Simulation summary

When Sc at the Hf position (next to 3 Se and 3 Te) in Hf3TiSe4Te4 (P3m1) (sublattice concentration 1/9) is calculated with MACE-MPA-0 (machine-learned potential) (remark: doubtful: it includes the strain energy of another functional's geometry), the energy of substitution is -0.37 eV. When Cr2AlC MAX phase (P63/mmc) is calculated with HSEsol, the DOS near EF (about ±0.4 eV) is 0.378 states/eV per atom. We ran vdW-DF2 on O at the N position (next to 3 Nb and 3 Ti) in Ti2Nb2CN3 (C2/m) (16.7% O-doped) and found that its DOS near EF (about ±0.4 eV) is 0.375 states/eV per atom. When HfZr2PtAuNiAl3 (Imm2) is calculated with MGGAC, the DOS near EF (about ±0.4 eV) is 0.499 states/eV per atom. When Ni substituting for Cu in YCuOSe (P4/nmm) (1 in 8) is calculated with r2SCAN+rVV10 (remark: doubtful: the run may have ended in a false, metastable or unconverged electronic or spin state), the computed widest gap in the density of states around EF is 1.183 eV and the computed HOMO-LUMO energy gap ΔEHL is 0.000 eV. In the lab, undoped YCuOSe (P4/nmm) shows an optical gap of 2.58 eV (polycrystal, bulk sample). When Cs4HgP2 (R-3m) is calculated with r²SCAN, the cell parameter a is 6.218 Å and the c lattice constant is 28.39 Å. When the (100) surface plane of TaNiP (Pnma) (6.0 Å thick) is calculated with GGA-PBEsol, the vacuum work function is 4.99 eV. We ran r2SCAN-L on CaHf4Zn5 (P4/mmm) and found that its computed electronic band gap is 0.00 eV. When a (001) slab of Nb2Co7 (roughly 12 Å in thickness, outermost Co sites occupied by Ru) is calculated with HSE, the net spin moment is 0.89 μ_B/atom. When Cr substituting for Pt in ZrPtSe2Te2 (P-3m1) (1 in 4) is calculated with rVV10, the DOS near EF (about ±0.4 eV) is 0.382 states/eV per atom, the spin polarisation of the electronic states near the Fermi level is 9.16 %, the cell spin magnetic moment is 2.681 μ_B and the highest spin magnetic moment among all atomic sites is 2.828 μ_B. When a (001) film of BaIrAs2 (about 11 Å thick (on the ordered crystal's own axes), with Co for the outermost Ir) is calculated with GGA-PBEsol, the DOS near EF (about ±0.2 eV) is 0.665 states/eV per atom. We ran GGA-PBEsol on vanadium at the In position in rock salt indium monoselenide (Fm-3m) (25% V-doped) and found that its DOS near EF (about ±0.4 eV) is 0.540 states/eV per atom, its spin polarisation of the electronic states near the Fermi level is 36.34 %, its cell spin magnetic moment is 3.164 μ_B and its highest spin magnetic moment among all atomic sites is 2.879 μ_B. We ran GGA-PBEsol on the (110) surface plane of AlSb (aluminum antimonide) (P4_2/mnm) (13.3 Å thick) and found that its conduction band minimum below the vacuum level is 4.35 eV. As measured, AlSb (F-43m) has an electron affinity of 3.65 eV (single crystal, (110) face, photoelectric threshold minus gap). We ran vdW-DF3-opt2 on the (001) surface plane of MgCo4Ge6 (I-42m) (4.3 Å thick) and found that its DOS near EF (about ±0.2 eV) is 0.901 states/eV per atom. When TlNO2 (P3121) is calculated with MS1 (remark: doubtful: it includes the strain energy of another functional's geometry), the formation enthalpy is -0.33 eV atom⁻¹. When TlNO2 (cubic, Pm-3m) is measured, the formation enthalpy is -142 kJ/mol (298 K). When the (010) surface of ZrCuGa (Pnma) (4.1 Å film) is calculated with GGA-PBEsol, the DOS near EF (about ±0.2 eV) is 0.951 states/eV per atom.